| Crystal | System | Functional | Remark | Energy change of the surface reaction, each species adsorbed on its own [eV] |
|---|---|---|---|---|
| reaction NH3* + F* → NH2* + HF* on Mo(321) precovered with 7.2 F per nm² | 1.11 nm² cell | RPBE//rev-vdW-DF2 | not checked against measurements; an adsorbed state may be short-lived | 0.97 |